crystal & case & method & remark & base-10 logarithm of the forward reaction rate constant in s⁻¹ at 200 °C & base-10 logarithm of the forward reaction rate constant in s⁻¹ at 300 °C & base-10 logarithm of the forward reaction rate constant in s⁻¹ at 400 °C \\
\hline
reaction HCOOH* → HCO* + OH* on Ir(111) precovered with 1.9 hfac per nm² & 1.61 nm² cell, hfac: hexafluoroacetylacetonate & harmonic transition-state theory on r2SCAN+rVV10//rev-vdW-DF2 & the same calculation in rev-vdW-DF2 missed its lab check on clean surfaces' barriers & 8.4 & 9.0 & 9.4 \\